Simulation summary

[DFT (r2SCAN)] (011) Nd₃Cu₄Ge₄ surface in Immm: r2SCAN molecular adsorption energy of H₂ = -0.18 eV